Simulation summary

compound & space group & case & functional & γ_surf [J/m2] \\
\hline
Pt2CuAl & I4/mmm & (100) surface, 9.9 Å film & SOGGA & 2.33 \\